Calculated properties

Calculations on mercury incorporated on the indium sublattice in bixbyite indium oxide (most stable geometry for each charge state) with DD-r2SCAN (remark: not checked against measurements) yield a lowest principal value of the elastic dipole (positive if it expands the crystal) (charge +1, Fermi level at the valence band top) of -1.7 eV, a middle principal value of the elastic dipole (positive if it expands the crystal) (charge +1, Fermi level at the valence band top) of 4.8 eV and a highest principal value of the elastic dipole (positive if it expands the crystal) (charge +1, Fermi level at the valence band top) of 9.1 eV.
Calculations on hydrogen in an interstitial position in HfO₂ (hafnium oxide) in Pca2₁, orthorhombic (in the lowest-energy configuration along its migration path) with DFT (PBEsol) (remark: not checked against measurements) yield a lowest principal value of the elastic dipole (positive if it expands the crystal) (charge -1, Fermi level at the valence band top) of -0.7 eV, a middle principal value of the elastic dipole (positive if it expands the crystal) (charge -1, Fermi level at the valence band top) of 6.4 eV and a highest principal value of the elastic dipole (positive if it expands the crystal) (charge -1, Fermi level at the valence band top) of 8.9 eV.
Calculations on a gallium vacancy in wurtzite gallium nitride in P6₃mc, hexagonal (most stable geometry for each charge state) with HSE06 hybrid DFT (remark: not checked against measurements) yield a lowest principal value of the elastic dipole (positive if it expands the crystal) (charge -1, Fermi level at the valence band top) of 2.8 eV, a middle principal value of the elastic dipole (positive if it expands the crystal) (charge -1, Fermi level at the valence band top) of 2.9 eV and a highest principal value of the elastic dipole (positive if it expands the crystal) (charge -1, Fermi level at the valence band top) of 7.0 eV.
Calculations on an oxygen divacancy in quartz (silica) in P3₂21, trigonal (most stable geometry for each charge state) with DD-r2SCAN (remark: the supercell may bias an open shell's anisotropy; not checked against measurements) yield a lowest principal value of the elastic dipole (positive if it expands the crystal) (charge -1, Fermi level at the valence band top) of -6.5 eV, a middle principal value of the elastic dipole (positive if it expands the crystal) (charge -1, Fermi level at the valence band top) of -1.3 eV and a highest principal value of the elastic dipole (positive if it expands the crystal) (charge -1, Fermi level at the valence band top) of 0.7 eV.